{"formula": "Ru(0001) surface covered by disordered RuO2 with 3.8 OH/nm² (Ru native-oxide model)", "case": "reaction MoCl5 → MoCl4* + Cl* at a full inhibitor layer of (dimethylamino)trimethylsilane (bound by SiMe3(NMe2) + H* → SiC3H9* + C2H7N; 2.5 per nm²), surface cell area 1.57 nm²", "xc": "optB88-vdW//r2SCAN+rVV10", "remark": "not checked against measurements; its electronic state is in doubt; one patch of a glass that a learned potential made; the top may be a constrained point on the way into the layer", "ETS − E(separated reactants) [eV]": 0.27, "surface reaction barrier starting from the adsorbed state [eV]": 1.09, "increase in TS energy caused by the inhibitor, relative to the uninhibited surface, each at its best site [eV]": 2.26}
{"formula": "clean tungsten (110) surface", "case": "reaction HfCl4 → HfCl3* + Cl* at a full inhibitor layer of acetic acid (bound by AcOH → C2H3O2* + ½ H2; 7.4 per nm²), less one molecule per cell,, surface cell area 1.48 nm²", "xc": "r2SCAN+rVV10", "remark": "not checked against measurements; the inhibitors move aside, over an unknown barrier", "ETS − E(separated reactants) [eV]": 1.46, "surface reaction barrier starting from the adsorbed state [eV]": 1.84, "increase in TS energy caused by the inhibitor, relative to the uninhibited surface, each at its best site [eV]": 4.48, "adsorbed-product state energy with respect to the isolated reactants [eV]": 0.37}
{"formula": "amorphous Al2O3 with 7.2 OH/nm²", "case": "reaction AlMe3 → AlMe2* + Me* (AlMe3 = trimethylaluminium) at a full inhibitor layer of (dimethylamino)trimethylsilane (bound by SiMe3(NMe2) + H* → SiC3H9* + C2H7N; 2.7 per nm²), less one molecule per cell,, surface cell area 1.11 nm²", "xc": "r2SCAN+rVV10", "remark": "not checked against measurements; from a constrained structure, not a true saddle; one patch of a glass that a learned potential made; the slab has a lower form", "ETS − E(separated reactants) [eV]": 0.19, "surface reaction barrier starting from the adsorbed state [eV]": 1.99, "increase in TS energy caused by the inhibitor, relative to the uninhibited surface, each at its best site [eV]": 1.49}
{"formula": "bare TiN(100) slab", "case": "reaction [C2H3O2]* + Hf(NMe2)4 → NMe2* + [C2H3O2]Hf(NMe2)3* (Hf(NMe2)4 = tetrakis(dimethylamido)hafnium) at a full inhibitor layer of acetic acid (bound by AcOH → C2H3O2* + ½ H2; 5.6 per nm²), surface cell area 1.78 nm²", "xc": "rev-vdW-DF2//r2SCAN+rVV10", "remark": "not checked against measurements; from a constrained structure, not a true saddle", "ETS − E(separated reactants) [eV]": 3.15}
{"formula": "clean copper (111) surface", "case": "reaction C6H4N3* + H2O → benzotriazole + OH* at a full inhibitor layer of benzotriazole (bound by benzotriazole → C6H4N3* + ½ H2; 4.7 per nm²), surface cell area 1.48 nm²", "xc": "r2SCAN+rVV10", "remark": "this method missed its lab check on layers' densities and losses", "ETS − E(separated reactants) [eV]": -0.43, "adsorbed-product state energy with respect to the isolated reactants [eV]": -0.49}
{"formula": "amorphous Si3N4 film surface with NH2 and NH site densities of 4.3 and 4.3 nm⁻², respectively", "case": "reaction Mo(CO)6 → MoC6O6(NH2)* (in which the surface's Si-N bond parts, with what it took from the surface in brackets) at a full inhibitor layer of trichloro(propyl)silane (bound by Si(nPr)Cl3 + H* → SiC3H7Cl2* + HCl; 2.6 per nm²), less one molecule per cell,, surface cell area 1.16 nm²", "xc": "HSE06-D3(BJ)//r2SCAN+rVV10", "remark": "not checked against measurements; from a constrained structure, not a true saddle; its edge-sharing tetrahedra may be unusually reactive; one patch of a glass that a learned potential made; the slab has a lower form", "ETS − E(separated reactants) [eV]": 1.47, "surface reaction barrier starting from the adsorbed state [eV]": 2.05, "increase in TS energy caused by the inhibitor, relative to the uninhibited surface, each at its best site [eV]": 0.59}
{"formula": "amorphous silicon oxyfluoride (SiOF) whose F atomic fraction is 7% (represented by Si36F8O68)", "case": "reaction Si-O + NH3 → Si-NH2 + H-O of one molecule with one Si-O bond, arithmetic mean across 3 typical bonds", "xc": "r2SCAN+rVV10", "remark": "barely checked against measurements; the glass is a bond-switching model; probably about 0.2 eV too low, to judge by coupled cluster on molecules", "barrier height ΔE‡ relative to the infinitely separated molecule and glass [eV]": 1.47}
{"formula": "clean ruthenium (0001) surface", "case": "reaction Ru(EtCp)2 → C14H17Ru* + H* (by C-H scission; Ru(EtCp)2 = bis(ethylcyclopentadienyl)ruthenium) at a full inhibitor layer of 1,3-dimethylimidazol-2-ylidene (bound by IMe → C5H7N2* + ½ H2; 3.8 per nm²), less one molecule per cell,, surface cell area 1.57 nm²", "xc": "optB88-vdW//r2SCAN+rVV10", "remark": "not checked against measurements", "ETS − E(separated reactants) [eV]": 0.19, "surface reaction barrier starting from the adsorbed state [eV]": 1.38, "increase in TS energy caused by the inhibitor, relative to the uninhibited surface, each at its best site [eV]": 1.86, "adsorbed-product state energy with respect to the isolated reactants [eV]": -0.40}
{"formula": "amorphous SiO2 with 4.1 OH per nm²", "case": "reaction O-[C6H15Si]* + MoO2Cl2 → O-MoOCl2(O[C6H15Si])* at a full inhibitor layer of butyl(dimethylamino)dimethylsilane (bound by SiMe2(nBu)(NMe2) + H* → SiC6H15* + C2H7N; 2.1 per nm²), less one molecule per cell,, 1.45 nm² cell", "xc": "optB88-vdW//r2SCAN+rVV10", "remark": "not checked against measurements; an unconfirmed saddle; one patch of a glass that a learned potential made; the slab has a lower form", "ETS − E(separated reactants) [eV]": 0.72, "surface reaction barrier starting from the adsorbed state [eV]": 1.47}
{"formula": "bare Co(0001)", "case": "reaction [C6H5N]H* + MoO2Cl2 → [C6H5N]MoO2Cl* + HCl at a full inhibitor layer of aniline (bound by aniline → C6H6N* + ½ H2; 2.0 per nm²), 1.47 nm² cell", "xc": "r2SCAN+rVV10", "remark": "not checked against measurements; from a constrained structure, not a true saddle", "ETS − E(separated reactants) [eV]": -0.89, "surface reaction barrier starting from the adsorbed state [eV]": 1.04}
{"formula": "amorphous MoO3 surface bearing 4.1 OH groups per square nanometer, a model of the native oxide on Mo metal", "case": "reaction Ru(tmm)(CO)3 → Ru(tmm)(CO)2* + CO (Ru(tmm)(CO)3 = tricarbonyl(trimethylenemethane)ruthenium) at a full inhibitor layer of acetic acid (bound by AcOH + OH* → C2H3O2* + H2O; 4.1 per nm²), surface cell area 1.46 nm²", "xc": "HSE06-D3(BJ)//r2SCAN+rVV10", "remark": "not checked against measurements; from a constrained structure, not a true saddle; one patch of a glass that a learned potential made; the reference layer relaxed to a lower form", "ETS − E(separated reactants) [eV]": 1.12, "increase in TS energy caused by the inhibitor, relative to the uninhibited surface, each at its best site [eV]": -0.20}
{"formula": "Cu2O(100) slab with 5.6 bridge-bonded OH per nm² (native Cu oxide model)", "case": "reaction [C4H9S]* + Ru(tmm)(CO)3 → [C4H9S]Ru(tmm)(CO)2* + CO (Ru(tmm)(CO)3 = tricarbonyl(trimethylenemethane)ruthenium) at a full inhibitor layer of butanethiol (bound by BuSH + OH* → C4H9S* + H2O; 5.6 per nm²), less one molecule per cell,, surface cell area 1.43 nm²", "xc": "HSE06-D3(BJ)//r2SCAN+rVV10", "remark": "not checked against measurements; from a constrained structure, not a true saddle", "ETS − E(separated reactants) [eV]": 3.93, "surface reaction barrier starting from the adsorbed state [eV]": 4.46}
{"formula": "amorphous TiO2 with 4.1 OH per nm²", "case": "reaction O-[C3H9Si]* + HfCl4 → O-HfCl3* + [C3H9Si]Cl at a full inhibitor layer of (dimethylamino)trimethylsilane (bound by SiMe3(NMe2) + H* → SiC3H9* + C2H7N; 3.4 per nm²), less one molecule per cell,, 1.46 nm² cell", "xc": "ωB97M-V//r2SCAN+rVV10", "remark": "not checked against measurements; one patch of a glass that a learned potential made", "ETS − E(separated reactants) [eV]": -0.13, "surface reaction barrier starting from the adsorbed state [eV]": 1.84, "adsorbed-product state energy with respect to the isolated reactants [eV]": -0.99, "reaction energy to the fully separated products, referenced to the separated reactants [eV]": 0.16}
{"formula": "phosphosilicate glass with one P to eight Si (modelled as Si32P4O74)", "case": "reaction Si-O + HF → Si-F + H-O of one molecule with one Si-O bond, at one 1.63 Å bond picked for a low transition state, with the attacked Si bonded to 4 O, and the leaving O to 2 Si at an angle of 127° to the bond", "xc": "r2SCAN+rVV10", "remark": "barely checked against measurements; the glass is a bond-switching model; probably about 0.2 eV too low, to judge by coupled cluster on molecules", "barrier height ΔE‡ relative to the infinitely separated molecule and glass [eV]": 0.42, "E_act with respect to the molecule's most favorable state next to the bond [eV]": 0.88}
{"formula": "amorphous Zn2SiO4", "case": "reaction Zn-O + H2O → Zn-OH + H-O of one molecule with one Zn-O bond, at one 1.96 Å bond picked as typical, with the attacked Zn bonded to 4 O, and the leaving O to 1 Si and 2 Zn at angles of 113° and 121° to the bond", "xc": "r2SCAN on r2SCAN+rVV10 geometries", "remark": "barely checked against measurements; a learned potential made the glass; other bonds change too; probably about 0.2 eV too low, to judge by coupled cluster on molecules; the search is unsure in glasses with a metal", "barrier height ΔE‡ relative to the infinitely separated molecule and glass [eV]": 0.94, "E_act with respect to the molecule's most favorable state next to the bond [eV]": 1.09}
{"formula": "bare C54-TiSi2(001)", "case": "reaction Ru(EtCp)(NC4H4) → C11H12NRu* + H* (by C-H scission; Ru(EtCp)(NC4H4) = (ethylcyclopentadienyl)(pyrrolyl)ruthenium), 1.57 nm² cell", "xc": "rev-vdW-DF2//r2SCAN+rVV10", "remark": "r2SCAN+rVV10 missed its lab check on barriers; its electronic state is in doubt; the slab has a lower form", "ETS − E(separated reactants) [eV]": -3.28}
{"formula": "Si40C44H60 model of a-SiC:H at 42 at% H", "case": "reaction Si-C + H2O → Si-OH + H-C of one molecule with one Si-C bond, lowest-lying among such bonds considered", "xc": "r2SCAN+rVV10", "remark": "barely checked against measurements; the glass is a bond-switching model; probably about 0.2 eV too low, to judge by coupled cluster on molecules", "barrier height ΔE‡ relative to the infinitely separated molecule and glass [eV]": 0.98}
{"formula": "hydroxylated monoclinic ZrO2 (-111) surface with a bridging OH density of 4.5 nm⁻²", "case": "reaction [C4H9S]* + HfCl4 → Cl* + [C4H9S]HfCl3 at a full inhibitor layer of butanethiol (bound by BuSH + OH* → C4H9S* + H2O; 3.0 per nm²), less one molecule per cell,, surface cell area 1.33 nm²", "xc": "r2SCAN+rVV10", "remark": "not checked against measurements; from a constrained structure, not a true saddle; the products lie above the transition state; the top may be a constrained point on the way into the layer", "ETS − E(separated reactants) [eV]": -1.10}
{"formula": "clean molybdenum (110) surface", "case": "reaction Ru(tmm)(CO)3 → Ru(tmm)(CO)2* + CO* (Ru(tmm)(CO)3 = tricarbonyl(trimethylenemethane)ruthenium), surface cell area 1.12 nm²", "xc": "r2SCAN+rVV10", "remark": "this method missed its lab check on barriers; a lower path may exist", "ETS − E(separated reactants) [eV]": -5.35}
{"formula": "amorphous HfO2 with 6.7 OH/nm²", "case": "reaction Hf(NMe2)4 → HfC8H24N4(H)* (in which the surface's O-H bond parts, with what it took from the surface in brackets; Hf(NMe2)4 = tetrakis(dimethylamido)hafnium) at a full inhibitor layer of hexamethyldisilazane (bound by SiMe3(NHSiMe3) + H* → SiC3H9* + SiC3H11N; 2.5 per nm²), less one molecule per cell,, surface cell area 1.19 nm²", "xc": "optB88-vdW//r2SCAN+rVV10", "remark": "not checked against measurements; one patch of a glass that a learned potential made", "ETS − E(separated reactants) [eV]": -1.13, "surface reaction barrier starting from the adsorbed state [eV]": 0.20, "increase in TS energy caused by the inhibitor, relative to the uninhibited surface, each at its best site [eV]": 1.15}
{"formula": "Si27C18O45H54 model of organosilicate glass (SiCOH) with a methyl-to-silicon ratio of 2:3", "case": "reaction Si-CH3 + HCl → Si-Cl + CH4 of one molecule with one Si-CH3 bond, single typical site: bond length 1.85 Å, Si under attack with 3 O and 1 C neighbors, departing C with 3 H and 1 Si neighbors and angles to the bond of 108°, 112° and 113°", "xc": "PBE0-D3(BJ) on r2SCAN+rVV10 geometries", "remark": "barely checked against measurements; the glass is a bond-switching model; probably about 0.2 eV too low, to judge by coupled cluster on molecules", "barrier height ΔE‡ relative to the infinitely separated molecule and glass [eV]": 1.70, "E_act with respect to the molecule's most favorable state next to the bond [eV]": 2.08}
{"formula": "hydrogenated amorphous silicon (a-Si:H) containing 10% hydrogen (H12Si108 supercell)", "case": "reaction Si-Si + HF → Si-F + H-Si of one molecule with one Si-Si bond, at a 2.37 Å bond chosen as representative, where the Si under attack is bound to 4 Si and the departing Si to 4 Si, the latter's back bonds at 90°, 96° and 116° to the bond", "xc": "r2SCAN on r2SCAN+rVV10 geometries", "remark": "barely checked against measurements; a learned potential made the glass; some cells of the glass have a lower form; probably about 0.2 eV too low, to judge by coupled cluster on molecules; the highest of 2 saddles", "barrier height ΔE‡ relative to the infinitely separated molecule and glass [eV]": 1.45}
{"formula": "amorphous organosilicate dielectric (SiCOH) with a CH2 bridge fraction of 0.25 (model composition Si32C16O48H32)", "case": "reaction Si-O + HBr → Si-Br + H-O of one molecule with one Si-O bond, one bond selected for low E_product, r = 1.62 Å, θ(Si–O–Si) = 131°, nearest neighbors of attacked Si: 4 O, of leaving O: 2 Si", "xc": "r2SCAN+rVV10", "remark": "barely checked against measurements; the glass is a bond-switching model; probably about 0.2 eV too low, to judge by coupled cluster on molecules; the highest of 2 saddles", "barrier height ΔE‡ relative to the infinitely separated molecule and glass [eV]": 1.46, "E_act with respect to the molecule's most favorable state next to the bond [eV]": 1.92}
{"formula": "native cobalt oxide, modelled as wurtzite CoO(0001) with 5.7 bridging OH/nm²", "case": "reaction HfCp(OMe)3 → Hf(C5H5)(OMe)2* + OMe* (HfCp(OMe)3 = (cyclopentadienyl)trimethoxohafnium), surface cell area 1.40 nm²", "xc": "r2SCAN+rVV10", "remark": "this method missed its lab check on barriers; other bonds change too; the saddle may be that of another motion", "ETS − E(separated reactants) [eV]": -1.75}